Simulation summary

With DFT (r2SCAN), we obtain for Sn2AuPd2 (P3m1) a volume per atom of 19.5 Å³ per atom.